MS-B86bl gives NiCo3Si8 (#221) an average DOS within approximately ±0.4 eV of the Fermi level of 0.287 states/eV per atom.

r2SCAN+SOC gives PtPd5Ta4 (#65) an average DOS within approximately ±0.4 eV of the Fermi level of 0.635 states/eV per atom and an alloy formation enthalpy from the I4/mmm parent compounds Ta2Pd3 and Ta2Pt3 of -31.80 meV atom⁻¹.

DFT (LDA) gives Ag3Sb (Pmmn) an average DOS within approximately ±0.4 eV of the Fermi level of 0.233 states/eV per atom.

PBEsol+SOC predicts that Ir3Cr (#221) has an average DOS within approximately ±0.4 eV of the Fermi level of 0.801 states/eV per atom, a maximum atom-resolved spin moment of 1.666 μB and a largest single-atom μ_orb (magnitude) of 0.051 μB.